DFT results

| Formula | Space group | Functional | Bulk modulus [GPa] |
|---|---|---|---|
| Sc2SbTe | R-3m | DFT (LDA) | 75 |
| rhombohedral ZrNb3Mo3Al | R3 | MACE-MPA-0 (machine-learned potential) | 167 |
| cubic WSTe | F-43m | DFT-PBEsol | 68 |
| ScAgZn2 | Fm-3m | DFT (LDA) | 116 |